- bare Mo(110) surface, ordered monolayer of the carboxylic acid C8H8O2 (R-COOH → RCOO* + ½ H2, R = benzyl), molecular coverage 3.58 nm⁻², 1 per periodic cell: BEEF-vdW on rev-vdW-DF2 geometries (remark: this kind of calculation missed its lab check; such changes were mostly too negative; a carboxylate has bent over, and binds through its carbon too) change in work function on coating -0.58 eV
- bare GaN(10-10), ordered monolayer of the phosphonic acid C2H7O3P (R-PO(OH)2 → RPO3H* + H*, R = ethyl, H* on a surface anion), 4.06 molecules per nm², 2 per cell: rev-vdW-DF2 (remark: this kind of calculation missed its lab check; such changes were mostly too negative; protons moved, so the layer isn't quite the equation's product) change in work function on coating (the step in the vacuum level, with no band bending) 0.41 eV
- bare Nb(110), ordered monolayer of the phosphonic acid C6H7O3P (R-PO(OH)2 → RPO3H* + ½ H2, R = phenyl), 5.21 molecules per nm², 2 per cell: optB88-vdW on rev-vdW-DF2 geometries (remark: this kind of calculation missed its lab check; such changes were mostly too negative; noisy by about 0.05 eV; a packing that reacted further is lower, so the layer may not last) change in work function on coating -2.62 eV
- bare Pt(111) surface, ordered monolayer of the amine C8H19N (R-NH2 → RNH2*, R = octyl), molecular coverage 4.28 nm⁻², 2 per periodic cell: rev-vdW-DF2 (remark: this kind of calculation missed its lab check; such changes were mostly too negative) change in work function on coating -3.39 eV
- clean rutile SnO2(110), ordered monolayer of the carboxylic acid C12H24O3 (R-COOH → RCOO* + H*, R = 11-hydroxyundecyl, H* on a surface anion), molecular coverage 3.11 nm⁻², 2 per periodic cell: rev-vdW-DF2 (remark: this kind of calculation missed its lab check; sensitive to the slab's thickness; such changes were mostly too negative) change in work function on coating (the step in the vacuum level, with no band bending) -2.51 eV
- bare Al(111) surface, ordered monolayer of the thiol C11H22S (R-SH → RS* + ½ H2, R = undec-10-enyl), molecular coverage 3.63 nm⁻², 1 per periodic cell: BEEF-vdW on rev-vdW-DF2 geometries (remark: this kind of calculation missed its lab check; such changes were mostly too negative; a thicker slab binds a little more weakly) change in work function on coating -0.51 eV
- clean AlN(10-10) surface, ordered monolayer of the phosphonic acid C11H25O3P (R-PO(OH)2 → RPO3H* + H*, R = undecyl, H* on a surface anion), molecular coverage 4.32 nm⁻², 2 per periodic cell: rev-vdW-DF2 (remark: this kind of calculation missed its lab check; such changes were mostly too negative; protons moved, so the layer isn't quite the equation's product; the molecules pull a cation off the surface, and may etch it) change in work function on coating (the step in the vacuum level, with no band bending) -0.71 eV
- clean rutile GeO2(110), ordered monolayer of C6H6O (R-OH → RO* + H*, R = phenyl, H* on a surface anion), molecular coverage 2.8 nm⁻², 1 per periodic cell: optB88-vdW on rev-vdW-DF2 geometries (remark: this kind of calculation missed its lab check; sensitive to the slab's thickness; such changes were mostly too negative) change in work function on coating (the step in the vacuum level, with no band bending) -1.17 eV
- bare tetragonal SrTiO3(001), TiO2-ended, ordered monolayer of the phosphonic acid C18H39O3P (R-PO(OH)2 → RPO3H* + H*, R = octadecyl, H* on a surface anion), molecular coverage 3.3 nm⁻², 1 per periodic cell: BEEF-vdW on rev-vdW-DF2 geometries (remark: this kind of calculation missed its lab check; such changes were mostly too negative) change in work function on coating (the step in the vacuum level, with no band bending) -0.83 eV
- bare Rh(111) surface, ordered monolayer of the phosphonic acid C8H19O3P (R-PO(OH)2 → RPO3H* + ½ H2, R = octyl), molecular coverage 4.02 nm⁻², 1 per periodic cell: rev-vdW-DF2 (remark: this kind of calculation missed its lab check; such changes were mostly too negative) change in work function on coating -1.62 eV
- bare Ni(111) surface, ordered monolayer of the phosphonic acid C8H19O3P (R-PO(OH)2 → RPO3H* + ½ H2, R = octyl), molecular coverage 3.21 nm⁻², 1 per periodic cell: optB88-vdW on rev-vdW-DF2 geometries (remark: this kind of calculation missed its lab check; such changes were mostly too negative; noisy by about 0.05 eV) change in work function on coating -1.24 eV
- uncoated hexagonal La2O3 (0001), ordered monolayer of the amine C4H11N (R-NH2 → RNH2*, R = butyl), molecular coverage 3.74 nm⁻², 2 per periodic cell: BEEF-vdW on rev-vdW-DF2 geometries (remark: this kind of calculation missed its lab check; such changes were mostly too negative) change in work function on coating (the step in the vacuum level, with no band bending) -1.20 eV
- clean NiAl(110) surface, ordered monolayer of C6H6O (R-OH → RO* + ½ H2, R = phenyl), molecular coverage 4.33 nm⁻², 2 per periodic cell: rev-vdW-DF2 (remark: this kind of calculation missed its lab check; such changes were mostly too negative) change in work function on coating -1.35 eV
- bare wurtzite ZnO(10-10), ordered monolayer of the alcohol C4H10O (R-OH → RO* + H*, R = butyl, H* on a surface anion), molecular coverage 4.47 nm⁻², 3 per periodic cell: BEEF-vdW on rev-vdW-DF2 geometries (remark: this kind of calculation missed its lab check; such changes were mostly too negative; protons moved, so the layer isn't quite the equation's product) change in work function on coating (the step in the vacuum level, with no band bending) -1.16 eV
- bare Re(0001) surface, ordered monolayer of the phosphonic acid C4H11O3P (R-PO(OH)2 → RPO3H* + ½ H2, R = butyl), molecular coverage 4.36 nm⁻², 2 per periodic cell: rev-vdW-DF2 (remark: this kind of calculation missed its lab check; such changes were mostly too negative) change in work function on coating -2.62 eV
- bare Co(0001) surface, ordered monolayer of the carboxylic acid C12H25NO2 (R-COOH → RCOO* + ½ H2, R = 11-aminoundecyl), molecular coverage 4.76 nm⁻², 1 per periodic cell: rev-vdW-DF2 (remark: this kind of calculation missed its lab check; such changes were mostly too negative) change in work function on coating -2.48 eV
- bare RuAl(110), ordered monolayer of the phosphonic acid C4H11O3P (R-PO(OH)2 → RPO3H* + ½ H2, R = butyl), 3.19 molecules per nm², 2 per cell: rev-vdW-DF2 (remark: this kind of calculation missed its lab check; r2SCAN+rVV10's magnetism here may be an artefact; such changes were mostly too negative) change in work function on coating -1.37 eV
- H/Ge(111) (1 ML, on-top sites), ordered monolayer of the alkene C12H7F17 (Ge-H* + R-CH=CH2 → Ge-CH2CH2R*, R = 1H,1H,2H,2H-perfluorodecyl), molecular coverage 3.61 nm⁻², 2 per periodic cell: rev-vdW-DF2 (remark: this kind of calculation missed its lab check; such changes were mostly too negative) change in work function on coating (the step in the vacuum level, with no band bending) 0.98 eV
- hydroxylated monoclinic ZrO2(-111), with 4.5 bridging OH per nm², ordered monolayer of the aminosilane C14H16F17NSi (O-H* + R-SiMe2(NMe2) → O-SiMe2R* + HNMe2, R = 1H,1H,2H,2H-perfluorodecyl), 2.25 molecules per nm², 1 per cell: optB88-vdW on rev-vdW-DF2 geometries (remark: this kind of calculation missed its lab check; such changes were mostly too negative) change in work function on coating (the step in the vacuum level, with no band bending) 0.34 eV
- clean TiO2 anatase (101), ordered monolayer of the sulfonic acid C10H5F17O3S (R-SO3H → RSO3* + H*, R = 1H,1H,2H,2H-perfluorodecyl, H* on a surface anion), molecular coverage 3.45 nm⁻², 2 per periodic cell: BEEF-vdW on rev-vdW-DF2 geometries (remark: this kind of calculation missed its lab check; such changes were mostly too negative) change in work function on coating (the step in the vacuum level, with no band bending) 0.64 eV
- pristine tetragonal W2N (001), isostructural with β-Mo2N, ordered monolayer of the carboxylic acid C19H38O2 (R-COOH → RCOO* + ½ H2, R = octadecyl), molecular coverage 5.46 nm⁻², 1 per periodic cell: r²SCAN+rVV10 on rev-vdW-DF2 geometries (remark: this kind of calculation missed its lab check; such changes were mostly too negative) change in work function on coating -1.51 eV
- bare Au(111) surface, ordered monolayer of the phosphonic acid C12H11O3P (R-PO(OH)2 → RPO3H* + ½ H2, R = biphenyl-4-yl), molecular coverage 3.92 nm⁻², 2 per periodic cell: rev-vdW-DF2 (remark: this kind of calculation missed its lab check; such changes were mostly too negative; without the herringbone reconstruction) change in work function on coating -0.91 eV
- bare β-Ga2O3(010), ordered monolayer of the sulfonic acid C8H18O3S (R-SO3H → RSO3* + H*, R = octyl, H* on a surface anion), 2.91 molecules per nm², 2 per cell: rev-vdW-DF2 (remark: this kind of calculation missed its lab check; such changes were mostly too negative) change in work function on coating (the step in the vacuum level, with no band bending) -0.48 eV
- hydroxyl-covered (0001) plane of α-phase Al2O3 with 15.3 × 10¹⁴ bridging OH groups per cm², ordered monolayer of the aminosilane C10H16F9NSi (O-H* + R-SiMe2(NMe2) → O-SiMe2R* + HNMe2, R = 1H,1H,2H,2H-perfluorohexyl), molecular coverage 2.04 nm⁻², 2 per periodic cell: BEEF-vdW on rev-vdW-DF2 geometries (remark: this kind of calculation missed its lab check; such changes were mostly too negative) change in work function on coating (the step in the vacuum level, with no band bending) 1.02 eV